Simulation summary

Compound & Symmetry & Theory & Result \\
\hline
InGa3Te2SeS & Cm & r²SCAN+D3(BJ) & average bond length from In to its 4 closest atoms 2.715 Å; average bond length from Ga to its 4 closest atoms 2.522 Å \\
In₃Ga₂AlSb₆ & Pm & DFT (LDA) & average bond length from In to its 4 closest atoms 2.783 Å; average bond length from Ga to its 4 closest atoms 2.650 Å \\
InGaP2N4O2 & P1 & DFT (PBEsol) & average bond length from In to its 4 closest atoms 2.075 Å \\
In₂PSb & Cm & DFT (PBE) & average bond length from In to its 4 closest atoms 2.729 Å \\
Al₅InP₄As₂ & Cm & DFT (PBE) & average bond length from In to its 4 closest atoms 2.554 Å; average bond length from Al to its 4 closest atoms 2.430 Å \\
InGa2AlSb4 & Ima2 & DFT (LDA) & average bond length from In to its 4 closest atoms 2.760 Å \\
AlIn₅P₂As₃Sb & Cm & DFT (r2SCAN) & average bond length from In to its 4 closest atoms 2.646 Å; average bond length from Al to its 4 closest atoms 2.488 Å \\
In₃Al₄PAs₆ & Cm & DFT (PBE) & average bond length from In to its 4 closest atoms 2.633 Å \\
Al₃In₃Ga₂N₈ & Cm & DFT (PBEsol) & average bond length from In to its 4 closest atoms 2.113 Å; average bond length from Al to its 4 closest atoms 1.923 Å \\
Al₃InGaAs₅ & Pm & DFT (PBEsol) & average bond length from In to its 4 closest atoms 2.598 Å; average bond length from Al to its 4 closest atoms 2.465 Å \\
In₈P₃As₂Sb₃ & Pm & DFT (r2SCAN) & average bond length from In to its 4 closest atoms 2.689 Å \\
InGaAlAs₃ & Pm & DFT (r2SCAN) & average bond length from In to its 4 closest atoms 2.610 Å; average bond length from Ga to its 4 closest atoms 2.477 Å \\
Al₂InGa₅As₈ & Cm & DFT (r2SCAN) & average bond length from In to its 4 closest atoms 2.605 Å; average bond length from Al to its 4 closest atoms 2.455 Å \\
AlInPSb & Cm & DFT (PBE) & average bond length from In to its 4 closest atoms 2.684 Å; average bond length from Al to its 4 closest atoms 2.584 Å \\